Simulation summary

formula & symmetry & system & method & remark & result \\
\hline
rhombohedral In₂TlScCl₆ & No. 146 & Mg_Tl, 1/4 substitution & DD-r2SCANH & doubtful & computed widest gap near the Fermi level 2.605 eV \\
hexagonal AuCaP(11-20) surface & No. 194 & t_film = 4.2 Å & r2SCAN & - & mean distance to the nearest neighbour 2.567 Å; distance between the film's outermost nuclei 2.153 Å; shortest distance between two atoms 2.409 Å \\